Simulation summary

crystal; symmetry; functional; electron density of states mass [m_e]; effective density of conduction states at 300 K [per cm³]; distance to the next conduction band [eV]; hole mass [m_e]; hole density of states mass [m_e]; effective density of valence states at 300 K [per cm³]
C4H16Cl6N2Sn; Pnnm; r2SCAN+rVV10; 1.2; 3.3e+19; 0.08; 2.7; 6.0; 3.7e+20